## InAs [P63/mmc], at 4 GPa
GGA-PBE results
Fermi-level density of states: 0.370 states/eV per atom
avg. Fermi velocity vF: 7.980 10⁵ m/s

## Ti2CN [P4/mmm, no. 123], -1.6% uniaxial strain along [100]
GFN1-xTB (tight binding) results
remark: without LO-TO splitting
highest phonon wavenumber at q = 0 (without LO–TO splitting): 500 cm-1

## GeSi3O8 [P2/m], -2.4% uniaxial strain along [100]
PBE+D3(BJ) results
computed minimum vertical band gap: 4.064 eV

## wurtzite aluminum phosphide [P63mc, no. 186], -3.6% biaxial strain in the (11-20) plane
r2SCAN meta-GGA results
lowest zone-center optical phonon frequency (negative if imaginary): 101.7 cm-1